First-principles data

| Formula | Symmetry | System | Functional | Fractional contribution of the wave-like channel to κ$_{ph}$ at T = 300 K from the BTE using a machine-learning potential (MLP) [%] | Relative contribution of four-phonon processes to the scattering of heat-carrying modes at 300 K, from the Boltzmann transport equation with a machine-learned potential [%] | Mean free path above which phonons carry half of the heat at 300 K (Boltzmann transport, machine-learned potential) [nm] | Lattice thermal conductivity along the a axis at 300 K from the Boltzmann transport equation with a machine learning interatomic potential [W/(m·K)] | κ$_{lat}$ along the b axis at 300 K from the phonon Boltzmann equation with a machine-learned potential [W/(m·K)] | κ$_{L}$,c(300 K) from MLIP + phonon BTE [W/(m·K)] |
|---|---|---|---|---|---|---|---|---|---|
| SiTeS | C2/m | temperature: 300 | Boltzmann equation in PET-MAD, on a structure that the potential relaxed and DFT didn't | 5.69 | 35.3 | 9.9 | 0.42 | 4.54 | 0.36 |